Calculated properties

With PBEsol, we obtain for rutile GeO<sub>2</sub> in P4<sub>2</sub>/mnm, tetragonal a compression modulus of 229 GPa. Measurements on GeO2 (P42/mnm) find a bulk modulus of 265 GPa (rutile).